First-principles data

With r2SCAN + T-matrix and Boltzmann transport, we obtain for interstitial sodium in 3C-carborundum ([defect] = 1×10²⁰ cm⁻³, q = +1, ignoring scattering from mobile carriers) (remark: this method missed its lab check on dopants that give free carriers; the defect's scattering is probably a little low) an average phonon-defect scattering rate at 2 THz of 0.15 ns⁻¹, an average phonon-defect scattering rate at 3 THz of 0.91 ns⁻¹, an average phonon-defect scattering rate at 4 THz of 3.5 ns⁻¹, an average phonon-defect scattering rate at 6 THz of 30 ns⁻¹, an average phonon-defect scattering rate at 8 THz of 120 ns⁻¹ and an average phonon-defect scattering rate at 12 THz of 210 ns⁻¹.